(110) face of bare niobium, ordered monolayer of the carboxylic acid C13H26O2 (R-COOH → RCOO* + ½ H2, R = dodecyl), 3.72 molecules per nm², 2 per cell
functional: rev-vdW-DF2
remark: this kind of calculation missed its lab check; a carboxylate has bent over, and binds through its carbon too
molecular layer thickness, taken as the vertical distance from the uncoated surface's top atom to the layer's top atom, H not counted: 11.9 Å